## AlGaSSe2 in Imm2
PBEsol results
total-energy difference E − E(ordered Pmm2): 0.303 meV/atom

## In4P2BiSb in Pm, Pm order with 50% unlike pairs
PBEsol results
total-energy difference E − E(ordered Pmm2): 0.567 meV/atom

## SiSSe in P2221
LDA results
total-energy difference E − E(ordered Pmm2): -12.71 meV/atom

## ordered TiS0.5Se1.5 in Cm
rVV10 results
total-energy difference E − E(ordered Pmm2): -6.011 meV/atom